First-principles data

Task: estimate the r2SCAN result for vacancy-mediated migration of Nb in Al3Ni2 (P-3m1, no. 164) (substitutional on the Al site, paired with an Al vacancy, chemical potentials limited by the elemental phases or spontaneous vacancy formation, competing compounds neglected) (remark: this method missed its lab check; a structure wasn't relaxed in its final electronic state; an upper bound; diffusion in real samples may be far faster).
Answer: activation energy for diffusion including vacancy formation in the nickel-rich limit 2.74 eV and activation energy for diffusion including vacancy formation in the aluminum-rich limit 3.80 eV